Calculated properties

With DFT (r2SCAN), we obtain for an O atom (bonded to 3 In and 1 Ga; 2.90 Å from the defect) at an O vacancy holding one H (charge -1; as H on metal; the missing O was bonded to 1 In, 2 Ga and 1 Zn; nearest metals Ga at 1.8 Å, Ga at 2.1 Å, In at 2.3 Å, Zn at 2.4 Å and In at 3.7 Å) in amorphous InGaZnO4 (remark: such values missed their lab check; a learned potential made the glass; metals trap two of the electrons, and in HSE06 such forms are almost never as stable as charge +1) a ¹⁷O quadrupolar coupling constant C_Q of -3.72 MHz and an EFG tensor asymmetry of 0.54.